Computed values

Within HSE, KNaThF6 (P-3) is found to have an electronic dielectric constant of 2.15, a n of 1.46, a double refraction of 0.004, a below-gap reflectance of 0.036 and an electronic dipole polarizability of 8.88 Å³ per formula unit.

GdLiSe2 (R-3m) was studied in HSE, where its electronic dielectric constant equals 6.01, its n equals 2.45, its double refraction equals 0.203, its below-gap reflectance equals 0.177 and its electronic dipole polarizability equals 14.2 Å³ per formula unit.